According to rev-vdW-DF2, HfCl adsorbed on Hf/N-terminated HfN(100) has a shortest Hf–N bond length between adsorbate and surface of 2.06 Å, a shortest adsorbate-surface Hf-Hf bond length of 3.09 Å, a shortest Cl–Hf bond length between adsorbate and surface of 2.69 Å and a r(Hf–Cl) within the adsorbate of 2.48 Å.